Simulation summary

Crystal, Case, Method, Remark, Result
"amorphous Hf–Si–O (16.7 at.% Hf, 16.7 at.% Si and 66.7 at.% O)", "Ni on the Si site, site-averaged", HSE06 hybrid DFT, this method missed its lab check; a learned potential made the glass, E_vert(-2→-1) referenced to the valence band maximum 1.39 eV; E_CBM − ε_vert(-2→-1) 4.55 eV; E_vert(-3→-2) referenced to the valence band maximum 3.74 eV; E_CBM − ε_vert(-3→-2) 2.20 eV
amorphous Hf–O (33.3 at.% Hf and 66.7 at.% O), "Pd on the Hf site, site-averaged", HSE06 hybrid DFT, this method missed its lab check; a learned potential made the glass, E_vert(-3→-2) referenced to the valence band maximum 1.94 eV; E_CBM − ε_vert(-3→-2) 3.68 eV; E_vert(-4→-3) referenced to the valence band maximum 2.30 eV; E_CBM − ε_vert(-4→-3) 3.32 eV
amorphous TiO2, "interstitial Pt, mean over sites", HSE06 hybrid DFT, this method missed its lab check; a learned potential made the glass; only 2 of 6 sites gave a value, E_vert(+4→+3) referenced to the valence band maximum 3.02 eV; E_CBM − ε_vert(+4→+3) 1.25 eV
amorphous silicon-nitrogen (42.9 at.% Si and 57.1 at.% N), "N vacancy, site-averaged", HSE06 hybrid DFT, this method missed its lab check in oxides; a learned potential made the glass; only 4 of 12 sites gave a value, E_vert(+2→+1) referenced to the valence band maximum 1.95 eV; E_CBM − ε_vert(+2→+1) 2.28 eV